Simulation summary

When the reaction MoH2(cyclo[CCHCHCHCH])(Cp)* → MoH2(Cp)* + cyclo[CCHCHCHCH]* on Mo(111) is calculated with optB88-vdW//rev-vdW-DF2 (remark: this method puts whole depositions too far uphill), the reaction energy with each species adsorbed separately is -0.21 eV.

When the isolated neutral Zn–Bi diatomic system (lowest electronic state found, head-on collision, by centre-of-mass energy) is calculated with scalar-relativistic r²SCAN (remark: not checked against measurements; lacks spin-orbit coupling, which matters here), the minimum interatomic separation R_min in a collision at 1 eV is 2.154 Å, the minimum interatomic separation R_min in a collision at 3 eV is 1.944 Å, the minimum interatomic separation R_min in a collision at 10 eV is 1.686 Å, the minimum interatomic separation R_min in a collision at 30 eV is 1.433 Å and the minimum interatomic separation R_min in a collision at 100 eV is 1.160 Å.

When Zn_i in molybdenite (MoS2) [P63/mmc] is calculated with DD-RSH-CAM (remark: a lower state may be missing; this method missed its lab check on levels), the zero-phonon line energy E_ZPL for capture of a hole by the defect with charge 0 is 0.89 eV, the reorganisation energy λ for hole capture by a centre of charge 0 is 0.02 eV, the peak emission energy Eem for hole capture at charge 0 (if radiative) is 0.87 eV and the luminescence band width at 300 K for capture of a hole by the defect with charge 0 is 0.07 eV.

We ran optB88-vdW//rev-vdW-DF2 on the reaction Ru(Me-amd)2(CO)2(g) + 4 Zn(C2H5)2(g) → Ru(s) + 4 Zn(g) + 10 C2H4(g) + 4 HCN(g) + 2 CO(g) + 7 H2(g) (Me-amd: N,N'-dimethylacetamidinate) (remark: this method missed its lab check, putting depositions too far uphill) and found that its ΔE_rxn (electronic) is 17.51 eV, its thermodynamic driving force as ΔG of reaction at 200 °C, each gas at 1 bar is 1.16 eV, its thermodynamic driving force as ΔG of reaction at 300 °C, each gas at 1 bar is -1.76 eV and its thermodynamic driving force as ΔG of reaction at 400 °C, each gas at 1 bar is -4.67 eV.

We ran LDA on r²SCAN geometries on the intrinsic I1 fault on the (0001) plane in InN [P63mc] (under 2% tensile biaxial strain in the plane) and found that its electron potential-energy step across the fault, towards the cation face is -0.122 eV.

When substitutional Al on the Li sublattice paired with a single Li vacancy in Al3Li [Pm-3m] is calculated with RPBE (remark: the same calculation in r2SCAN missed its lab check on diffusion in compounds), the effective E_f of the defect in stoichiometric material at 300 °C is 0.80 eV.

We ran ωB97M-V/SMD//B3LYP-D4 on the reaction of the OH⁻ anion with Al(OH)F(H2O)–OAl(OH)2(H2O) (model compound for Al2O3) that cleaves the Al–O linkage in water (3 further explicit waters, etchant at 1 mol/L, hydrolysis) (remark: this method missed its lab check; includes the metal's uptake of water; the metal may hold too few waters; forms with a further bridge, which can be much lower, were left out) and found that its electronic complexation energy (reactant complex minus separated reactants) is -157.6 kJ mol⁻¹, its electronic energy of the Al–O bond-breaking TS with respect to the isolated reactants is -126.7 kJ mol⁻¹ and its ΔEel(separated reactants → product complex) is -139.8 kJ mol⁻¹.

We ran r²SCAN+rVV10 on Al-substituted rutile TiO2 (8-f.u. supercell, 4 Al_Ti, 2 oxygen vacancies) (lowest arrangement found, stress-free, space group P1, the ideal rutile cell's axes a ≤ b) (remark: not checked against measurements; the rutile cell is probably only metastable) and found that its unit-cell edge length a is 4.480 Å, its lattice parameter b is 4.507 Å, its length of lattice vector c is 2.936 Å, its volume per formula unit is 29.63 Å3 and its maximum absolute deviation of the lattice angles α, β, γ from 90° is 0.7 degrees.

We ran PBEsol (partly with r²SCAN force constants) + T-matrix and Boltzmann transport on a vacancy on As's site in zinc-blende InAs [F-43m] (charge +1, no free-carrier scattering) (remark: the same calculation in r2SCAN missed its lab check on dopants that give free carriers; the defect's scattering is probably a little low; the host's gap nearly or wholly closes in this functional; a lower structure may have been missed; this charge state may not be the stable one) and found that its lattice thermal conductivity at 300 K for a defect concentration of 1 × 10¹⁷ cm⁻³ is 20.6 W/m-K, its kL (300 K, defect conc. 1e18 cm⁻³) is 19.2 W/m-K, its κ_lat(300 K) at a defect concentration of 1×10¹⁹ cm⁻³ is 14.1 W/m-K, its κL at 300 K with 1 × 10²⁰ defects/cm³ is 6.91 W/m-K and its lattice part of the thermal conductivity at 300 K with 1 × 10²¹ defects per cm³ is 2.68 W/m-K.

When the gas-phase ion-pair formation e⁻ + Si(OMe)4 → Si(OMe)3⁺ + OCH3⁻ + e⁻ is calculated with PBE0-D3(BJ)//ωB97X-D3(BJ) (remark: not checked against measurements), the 0 K thermochemical limit for the reaction is 9.81 eV.

We ran rev-vdW-DF2 on the reaction Ir(MeCp)(chd)* → Ir(cyclo[C(CH2)CHCHCHCH])(chd)* + H* on Ir(111) precovered with 5.0 O per nm² (1.61 nm² cell, chd: 1,3-cyclohexadiene) and found that its breaking C-H bond distance at the TS is 1.48 Å, its ν_imag of the transition state (magnitude, slab frozen) is 837 cm-1, its Bader charge on the adsorbate in the transition state (net) is 0.40 e and its ZPE difference between transition state and initial state is -0.10 eV.

When a freestanding 1.36 nm thick membrane with (110) surface orientation, made of WSi2 [I4/mmm] (6 atomic layers) is calculated with r²SCAN (remark: not checked against measurements), the formation energy per atom relative to the parent bulk crystal at 0 K is 0.300 eV per atom and the energy relative to bulk, normalised to the nominal surface area (T = 0 K) is 2.44 J m⁻².

We ran RPBE on Co on the Cu site at the (112)[1-10] symmetric tilt grain boundary in θ-CuAl2 (one solute atom per 0.83 nm²) (remark: not checked against measurements) and found that its ΔE_seg for the lowest-energy segregation site, bulk CuAl2 substitutional reference (negative = attractive) is -0.50 eV.

We ran r²SCAN-D4//ωB97X-D3(BJ) on gaseous SbCl2(OEt) (name: dichloro(ethoxo)antimony) (remark: not checked against measurements; the ion is at best metastable) and found that its adiabatic ionisation energy is 9.40 eV.

We ran rev-vdW-DF2 on Ni(CH3N(CH3)CH2CHN(CH3)CH3) adsorbed on Ni-terminated δ-Ni2Si(100) (axes b < a < c) (remark: this method missed its lab check) and found that its formation energy relative to Ni(s), CH4(g), NH3(g) and H2(g) is 3.88 eV.

We ran HSE06 on interstitial N in diamond cubic Si [Fd-3m] (charge 0, spin 1/2, about Cs symmetry, nucleus: Si with 4 Si at 2.36 to 2.45 Å, 5.66 Å from the atom with the most spin) (remark: the isotropic part lacks core polarization) and found that its smallest-magnitude principal value of the ²⁹Si hyperfine tensor is -83.3 MHz, its ²⁹Si hyperfine parameter A2 (principal values ordered by magnitude) is -84.1 MHz and its largest-magnitude principal component of A(²⁹Si) is -103 MHz.

When an O atom (bonded to 2 Si at 1.58 to 1.71 Å with an angle of 131°; 2.6 Å from the defect's centre; 0.9 Å into the amorphous SiO2 from the interface at the Si face (0001) of 4H-SiC) at an O vacancy (charge +2; 0.9 Å into the amorphous SiO2 from the interface at the Si face (0001) of 4H-SiC) in a stack of nitrided SiO2 on the polar faces of 4H-SiC is calculated with HSE06 ΔSCF (remark: atoms' shifts narrowly missed their lab check; one small model of the interface), the O 1s chemical shift relative to the same atom in the absence of the defect is 2.19 eV.

We ran scalar-relativistic r²SCAN on the isolated neutral Ge–Au diatomic system (lowest electronic state found, positive if the Au end is positive) and found that its electric dipole moment at an internuclear distance of 1.4 Å is -0.26 D, its electric dipole moment at an internuclear distance of 1.5 Å is 0.00 D, its electric dipole moment at an internuclear distance of 1.6 Å is 0.17 D, its electric dipole moment at an internuclear distance of 1.8 Å is 0.31 D, its electric dipole moment at an internuclear distance of 2 Å is 0.22 D and its electric dipole moment at an internuclear distance of 2.2 Å is -0.08 D.

We ran B2GP-PLYP-D3(BJ)//ωB97X-D3(BJ) on the gas-phase dissociative electron attachment e⁻ + InH2(NHMe) → InH2⁻ + NHMe (remark: not checked against measurements) and found that its 0 K thermochemical limit for the reaction is 1.67 eV.

We ran r²SCAN+rVV10 on yttrium-doped wurtzite GaN (16.7% of cation sites) ((0001) film at 0% biaxial strain, one quasi-random Ga40Y8N48 cell, uniform polarization reversal through the layered hexagonal structure) and found that its switched charge density along c divided by two (Ps) is 120.7 μC/cm2, its mean anion shift relative to the cation sublattice is 1.236 Å and its effective charge per anion over the polarization reversal path is -2.99 e.

We ran HSE06 on Pt5ZnP [P4/mmm] (r2SCAN structure) and found that its product of bulk resistivity and electron mean free path for current along a, with constant mean free path is 15.6 ×10⁻¹⁶ Ω m², its resistivity–mean free path product for transport along c, constant-λ approximation is 15.3 ×10⁻¹⁶ Ω m² and its resistivity scaling figure of merit ρλ (constant-λ approximation, from orientation-averaged σ) is 15.5 ×10⁻¹⁶ Ω m².

When an O atom (bonded to 3 In and 1 Ga; 2.94 Å from the defect) at interstitial H (charge -1; as H on metal; nearest metals Ga at 1.5 Å, In at 3.0 Å, In at 3.0 Å, Ga at 3.1 Å and Ga at 3.2 Å) in amorphous In-Ga mixed oxide with a molar In-to-Ga ratio of 1:2 is calculated with r²SCAN (remark: not checked against measurements; a learned potential made the glass; usually not the lowest form at this charge; without the cell's charged background, about 0.2 eV higher per unit of positive charge; with the core hole its sign may differ), the ΔEB(O 1s, initial state) with respect to the pristine-film O average is 0.03 eV and the initial-state contribution to the O 1s binding energy shift, referenced to the same atom with no defect present is 0.18 eV.

When an In atom (neighbours O at 2.07, 2.11, 2.13, 2.19 and 2.27 Å; nearest metal In at 3.13 Å; 3.12 Å from the defect) at interstitial H (charge +1; as a hydroxyl; nearest metals In at 2.7 Å, In at 2.8 Å, In at 2.9 Å, In at 3.0 Å and In at 3.1 Å) in amorphous In-Ga-Zn oxide (In:Ga:Zn = 4:1:1) is calculated with r²SCAN (remark: not checked against measurements; a learned potential made the glass; includes a lasting rearrangement of the glass; without the cell's charged background, about 0.2 eV higher per unit of positive charge; with the core hole its sign may differ), the ΔEB(In 1s, initial state) with respect to the pristine-film In average is -0.34 eV and the initial-state contribution to the In 1s binding energy shift, referenced to the same atom with no defect present is 0.23 eV.

When the reaction C6H6* → cyclo[CCHCHCHCHCH]* + H* on N/Ti-terminated TiN(100) is calculated with harmonic transition-state theory on RPBE//rev-vdW-DF2, the log10 of the reverse rate constant in s⁻¹ at 300 °C, per site at unit coverages is 7.5 and the log10 of the reactive sticking coefficient at 300 °C is -16.8.

We ran scalar-relativistic r²SCAN on the isolated neutral S–Pd diatomic system (lowest electronic state found, the interaction energy over the bare nuclei's repulsion) (remark: not checked against measurements) and found that its screening function at an interatomic distance of 1.2 Å is 0.00417, its screening function at an interatomic distance of 1.3 Å is 0.00266, its screening function at an interatomic distance of 1.4 Å is 0.00159, its screening function at an interatomic distance of 1.5 Å is 0.000829, its screening function at an interatomic distance of 1.6 Å is 0.000284 and its screening function at an interatomic distance of 1.8 Å is -0.000353.

We ran r²SCAN on an O atom (bonded to 3 In and 1 Zn; 3.02 Å from the defect) at an O vacancy (charge 0; the missing O was bonded to 4 In; nearest metals In at 1.7 Å, In at 1.9 Å, In at 2.1 Å, In at 2.6 Å and Zn at 3.2 Å) in amorphous indium gallium zinc oxide with an atomic ratio of In:Ga:Zn = 5:1:3 (remark: not checked against measurements; a learned potential made the glass; it may ionize in a larger cell; with the core hole its sign may differ) and found that its ΔEB(O 1s, initial state) with respect to the pristine-film O average is -0.18 eV and its initial-state contribution to the O 1s binding energy shift, referenced to the same atom with no defect present is -0.03 eV.

When an adlayer of Cp on Al/Ni-terminated NiAl(110) (1.64 nm² cell) is calculated with rev-vdW-DF2 (remark: not checked against measurements), the adsorbate formation energy averaged over the layer, 0.6 nm⁻², with chemical potentials set by CH4(g) and H2(g) is 5.39 eV, the adsorbate formation energy averaged over the layer, 1.2 nm⁻², with chemical potentials set by CH4(g) and H2(g) is 5.44 eV, the adsorbate formation energy averaged over the layer, 1.8 nm⁻², with chemical potentials set by CH4(g) and H2(g) is 5.48 eV, the adsorbate formation energy averaged over the layer, 2.4 nm⁻², with chemical potentials set by CH4(g) and H2(g) is 5.52 eV, the adsorbate formation energy averaged over the layer, 3.0 nm⁻², with chemical potentials set by CH4(g) and H2(g) is 5.63 eV and the adsorbate formation energy averaged over the layer, 4.3 nm⁻², with chemical potentials set by CH4(g) and H2(g) is 5.78 eV.

When an O atom (bonded to 1 In, 1 Ga and 1 Zn; 3.97 Å from the defect) at interstitial H (charge -1; as a hydroxyl; nearest metals Zn at 2.5 Å, In at 2.7 Å, Zn at 2.7 Å, Ga at 3.0 Å and Zn at 3.2 Å) in amorphous InGaZnO4 of low density (5.24 g/cm³) is calculated with r²SCAN (remark: such values missed their lab check; a learned potential made the glass; metals trap two of the electrons, and in HSE06 such forms are almost never as stable as charge +1; includes a lasting rearrangement of the glass; the sign means little, as η is near 1), the C_Q (e²qQ/h) of ¹⁷O is 4.44 MHz and the EFG asymmetry parameter η is 0.96.

When adsorption structure of SiH4 on bare, non-hydroxylated m-HfO2(-111) (coverage 0.76 per nm², reacted: split into SiH3 (on O) and H (on Hf), 1 Si-H bond opened) is calculated with rev-vdW-DF2//r²SCAN+rVV10 (remark: not checked against measurements; other products may be lower), the energy change on reactive adsorption of the gas-phase molecule (negative if exothermic) is -0.67 eV.

We ran r²SCAN on HSE06 geometries on the (Mg_Si–H_i) defect complex in 4H-SiC [P63mc] (4H polytype, charge 0, spin 1/2, on the quasi-cubic site of Si, about C1 symmetry, nucleus: Si with 4 C at 1.86 to 1.91 Å, 1.87 Å from the atom with the most spin) (remark: the isotropic part lacks core polarization) and found that its ²⁹Si Fermi contact term is 23.0 MHz and its ²⁹Si anisotropic HFCC A_aniso (A∥ = A_iso + 2A_aniso) is 0.27 MHz.

We ran scalar-relativistic PBE0 on an isolated pair of neutral Tc and W atoms (lowest electronic state found, head-on collision, by centre-of-mass energy) (remark: not checked against measurements; lacks spin-orbit coupling, which matters here) and found that its minimum interatomic separation R_min in a collision at 1 eV is 1.660 Å, its minimum interatomic separation R_min in a collision at 3 eV is 1.612 Å, its minimum interatomic separation R_min in a collision at 10 eV is 1.504 Å, its minimum interatomic separation R_min in a collision at 30 eV is 1.354 Å and its minimum interatomic separation R_min in a collision at 100 eV is 1.145 Å.

We ran HSE06 ΔSCF on r²SCAN geometries on a Zn atom (neighbours O at 1.92, 1.97 and 2.04 Å; H at 1.67 Å; nearest metal In at 3.07 Å; 1.67 Å from the defect) at an O vacancy holding one H (charge -1; as H on metal; the missing O was bonded to 3 In and 1 Zn; nearest metals Zn at 1.9 Å, In at 2.2 Å, In at 2.6 Å, In at 3.1 Å and Zn at 3.7 Å) in amorphous indium gallium zinc oxide with an atomic ratio of In:Ga:Zn = 1:1:2 (remark: not checked against measurements; a learned potential made the glass; metals trap two of the electrons, and in HSE06 such forms are almost never as stable as charge +1; includes a lasting rearrangement of the glass; without the cell's charged background, about 0.2 eV higher per unit of positive charge) and found that its core-electron binding energy shift ΔCEBE of Zn 2p from the Zn mean in the defect-free film is 0.34 eV.